We ran r²SCAN on hexagonal FLuSe (space group P-6m2, #187) and found that its E_form is -3.05 eV per atom.

We ran r2SCAN+D4 on tetragonal AuCu2PS4 (space group I-42m, #121) and found that its E_form is -0.31 eV per atom.